DFT results

We ran DFT-PBE on L12 ZrRh3 and found that its formation energy is -0.69 eV per atom.

When orthorhombic rubidium graphite (#70) is calculated with revPBE+D3, the formation energy is 0.01 eV per atom. Experiment gives it a formation enthalpy of -47.8 kJ/mol, or -0.055 eV/atom.